At the DFT (PBEsol) level, a (11-20) slab of BaSr2Mg2In2 [R-3m] (d_slab = 13.0 Å) shows an electronic DOS in a window of about ±0.2 eV centered on the Fermi energy of 0.888 states/eV per atom.
According to optB88-vdW, a (100) slab of Hf4Se [I-42d] (d_slab = 12.4 Å) (remark: doubtful: it includes the strain energy of another functional's geometry) has a surface formation energy of 1.7 J m-2.
According to DD-RSH-CAM, P_O (site 2 of 3) in LaBiAl2O6 [Imm2] (with 16.7% phosphorus) (remark: doubtful) has a net μ_spin per cell of 0.250 μ_B and a maximum spin magnetic moment on a single atom of 0.086 μ_B.
At the TM level, neutral N_i in Ti5GeSi2 [Fmmm] (32 atoms per supercell) shows an electronic DOS in a window of about ±0.4 eV centered on the Fermi energy of 0.919 states/eV per atom.
At the DFT (r2SCAN) level, a (10-10) slab of Ta2Ni3Zn [P6_3/mmc] (d_slab = 8.4 Å) shows an average nearest-neighbor distance of 2.466 Å, a slab thickness d between the centres of the outermost atoms of 7.067 Å and a shortest interatomic distance of 2.279 Å.
According to DFT (LDA), a (100) slab of Y2IrNi [P2_1/m] (d_slab = 5.2 Å) (remark: doubtful: it includes the strain energy of another functional's geometry) has a surface formation energy of 1.3 J m-2.
At the PBE0 level, Ta substituting for Sn in Cu2ZnSnS4 [Pmn21] (1 in 4) (remark: doubtful) shows a calculated largest gap near EF of 1.218 eV.
According to DFT (r2SCAN), a (100) slab of MgMnP [P4/nmm] (d_slab = 5.6 Å) has a net magnetization of 1.3 μB/atom.
According to PET-OMat-S (machine-learned potential), Ge_In in In2HfSiO7 [Cm] (1-in-6 replacement) has an energy of substitution of 1.3 eV.
According to DFT (PBEsol), Ni_Co in Mn3CoSi4 [R3] (1-in-4 replacement) has an energy of substitution of 0.2 eV.
At the DFT (r2SCAN) level, a (001) slab of InAlSe2 [C2/c] (d_slab = 12.3 Å) shows a surface formation energy of 0.5 J m-2.
According to r²SCAN+rVV10, Cl_Te in Mo2Se3Te [P-6m2] (1-in-6 replacement) (remark: doubtful) has a net μ_spin per cell of 0.250 μ_B and a maximum spin magnetic moment on a single atom of 0.058 μ_B.
At the hybrid DFT (HSE06) level, S substituting for O (6-fold site) in Sr6ZrO8 [Fm-3m] (3.12% S) shows an a of 10.23 Å, an average bond length at the dopant site (6 nearest neighbors) of 2.715 Å and a per-atom volume change ΔV/V0 of 2.299 %.
At the r²SCAN+rVV10 level, a (110) slab of Hf5MoFe4 [P4/mmm] (d_slab = 6.6 Å) shows a net magnetization of 0.6 μB/atom.
At the hybrid DFT (HSE06) level, CaMn2NP [Cmcm] shows an electronic DOS in a window of about ±0.2 eV centered on the Fermi energy of 0.317 states/eV per atom, an electron spin polarization in an energy window around EF of 25.15 % and a maximum spin magnetic moment on a single atom of 3.155 μ_B.
At the WC level, a (100) slab of LiYS2 [I4_1/amd] (d_slab = 10.8 Å) (remark: doubtful: it includes the strain energy of another functional's geometry) shows a surface formation energy of 0.6 J m-2.